crystal; symmetry; theory; result
monoclinic F₇Na₃Pt; Cm; r2SCAN shifted to the HSE06 gap; "refractive index at 589 nm normal to the bc plane 1.49; index of refraction along c at a wavelength of 589 nm 1.54; real part of the refractive index for E ∥ b at 589 nm 1.56"
V3CrMn2; P4/mmm; r2SCAN meta-GGA; "L* 76; redness (a*) 1; b* -4; C* (CIELAB color) 4"
hexagonal ClF₂Na; P6₃/mmc; r2SCAN meta-GGA; "mean atoms-in-molecules (AIM) charge on Na 0.92 e; mean atoms-in-molecules (AIM) charge on Cl 0.32 e; mean atoms-in-molecules (AIM) charge on F -0.62 e"
K3RhCl6; P21/c; r2SCAN+rVV10; theoretical E_gap 2.0 eV
orthorhombic B₄GeO₇; Pmn2₁; r2SCAN shifted to the HSE06 gap; "refractive index for 589 nm light polarised parallel to the a-axis 1.89; real part of the refractive index for E ∥ b at 589 nm 1.88; index of refraction along c at a wavelength of 589 nm 1.85"
cubic La₃RuSr; Pm3̄m; r2SCAN meta-GGA; "L* 76; redness (a*) -3; b* -2; C* (CIELAB color) 3"
tetragonal HfMoNb; I4mm; r2SCAN meta-GGA; "Hf 5d PDOS per atom integrated over occupied states 2.9; EF-referenced center of mass of the occupied Hf 5d partial DOS -1.73 eV; Nb 4d PDOS per atom integrated over occupied states 4.2; EF-referenced center of mass of the occupied Nb 4d partial DOS -1.79 eV; Mo 4d PDOS per atom integrated over occupied states 5.4; EF-referenced center of mass of the occupied Mo 4d partial DOS -1.84 eV"
Cr2MnAl; Immm; r2SCAN meta-GGA; largest spin magnetic moment in an atom-centered sphere 3.40 Bohr magnetons